Calculated properties

r²SCAN+U run on CuMn2CrO6 (C2/m) (remark: the magnetic order is undecided) finished: magnetic moment per atom = 0.90 Bohr magnetons per atom
r2SCAN meta-GGA run on WV₂ (P3̄m1, no. 164), (123̄1)-oriented surface finished: specific surface energy = 3.27 J m⁻²
HSE06 hybrid DFT run on PaAlS₄ (I4₁/amd, no. 141) finished: calculated bandgap = 1.96 eV
r2SCAN meta-GGA run on In₄LaSr₂B₄N₄ (P6̄m2, no. 187) (remark: the magnetic order is undecided) finished: magnetic moment per atom = 0.05 Bohr magnetons per atom